Calculated properties

Formula; Space group; Functional; Result
MnFe4B2P; #140; r2SCAN; E_form -0.32 eV/atom
CuSbOSe; Aem2; r2SCAN + spin-orbit coupling; "VB spin splitting 20 meV; conduction band spin-splitting energy 16 meV; SOC-induced spin-splitting parameter α (conduction band) 0.28 eV Å"
Sn4BiSb5; #139; r2SCAN+rVV10; "elastic stiffness constant C11 97.8 GPa; elastic stiffness constant C12 59.3 GPa; elastic stiffness constant C13 19.8 GPa; elastic stiffness constant C33 147 GPa; elastic stiffness constant C44 19.3 GPa; elastic stiffness constant C66 59.9 GPa"
Mg4Sn5; #139; r2SCAN; electronic density of states N(EF) with SO coupling 0.49 per eV per atom